Within r2SCAN, an In atom (bonded to 6 O; 3.48 Å from the defect) at interstitial H (charge +1; as a hydroxyl; nearest metals In at 2.4 Å, Zn at 2.5 Å, Zn at 2.6 Å, In at 2.6 Å and Ga at 2.7 Å) in amorphous InGaZnO4 (remark: such values missed their lab check, which had only other elements; a learned potential made the glass) is found to have a QCC C_Q for In-115 of 196 MHz and an electric-field-gradient (EFG) asymmetry η of 0.59.